At the DFT (PBEsol) level, Ir3FeZr4 [I4/mmm] shows a speed of sound (shear waves, polycrystal) of 1.865 km s⁻¹ and an elastic-constant Debye temperature T_D of 244.0 K. At the PBEsol+SOC level, AgMg2EuSi [I4mm] shows a net magnetization of 1.37 μ_B/atom.